Simulation summary

Gd2Sc2Ge2O (space group I4/mmm) | r2SCAN | real part of the dielectric function at 633 nm 6.5 | absorptive part ε2 of the complex permittivity for 633 nm light 16
SrCaCo(PO4)2 (space group P-1) | r²SCAN+U | modulus of rigidity (G) 39.1 GPa | Young's modulus of elasticity 102 GPa | Poisson ratio 0.30 | crystallographic density Dx 3.81 g cm⁻³ | bulk modulus 82.0 GPa | elastic anisotropy index Aᵁ 0.40
C12H7CeN2O7 (space group Cc) | r²SCAN+rVV10 | mean Ce Bader volume 17.7 Å³ | mean C Bader volume 8.4 Å³ | mean O Bader volume 16.3 Å³ | mean N Bader volume 12.1 Å³ | mean H Bader volume 4.2 Å³
Y6Mg5Sb (space group Cmmm) | r2SCAN | electric field gradient (EFG) Vzz at antimony nuclei 2.77 ×10²¹ V/m² | electric field gradient asymmetry η at the antimony nucleus 0.40 | Sb NQCC (absolute value) 36.4 MHz | highest nuclear quadrupole resonance frequency of antimony 10.6 MHz
Sc4MnPt5 (space group P4/mmm) | r2SCAN | bulk modulus B0 154 GPa
LaNCl3 (space group P-1) | r²SCAN+rVV10 | in-plane electron mass 4.0 m_0 | n-type DOS effective mass 6.2 m_0 | effective density of states in the conduction band at 300 K 3.8e+20 cm⁻³ | energy separation between the two lowest conduction bands 0.17 eV | hole eff. mass 19 m_0 | intralayer hole effective mass 14 m_0
NaGa2PaCl8 (space group P2/m) | r²SCAN+rVV10 | mean Na Bader volume 10.0 Å³ | mean Ga Bader volume 24.5 Å³ | mean Pa Bader volume 17.7 Å³ | mean Cl Bader volume 34.2 Å³
W3MoTe2Se2S4 (space group P3m1) | r²SCAN+rVV10 | Fermi-level DOS including spin-orbit effects 0.07 per eV per atom
CaSc2Mg (space group P4mm) | r2SCAN | volume dependence of the magnetic moment, ∂ln m/∂ln V 0.39 | bulk modulus 38.0 GPa
MgCoP2O7 (space group C2) | r²SCAN+U | electric field gradient (EFG) Vzz at magnesium nuclei 1.42 ×10²¹ V/m² | electric field gradient asymmetry η at the magnesium nucleus 0.04 | Mg NQCC (absolute value) 6.81 MHz | highest nuclear quadrupole resonance frequency of magnesium 2.04 MHz | electric field gradient (EFG) Vzz at cobalt nuclei 10.6 ×10²¹ V/m² | electric field gradient asymmetry η at the cobalt nucleus 0.54
SrPu4O12 (space group C2/m) | r²SCAN+U | electric field gradient (EFG) Vzz at strontium nuclei 4.36 ×10²¹ V/m² | electric field gradient asymmetry η at the strontium nucleus 0.98 | Sr NQCC (absolute value) 32.1 MHz | highest nuclear quadrupole resonance frequency of strontium 4.91 MHz
CrMn3Ni12 (space group P4/mmm) | r2SCAN | mean Cr Bader volume 9.7 Å³ | mean Mn Bader volume 10.0 Å³ | mean Ni Bader volume 11.5 Å³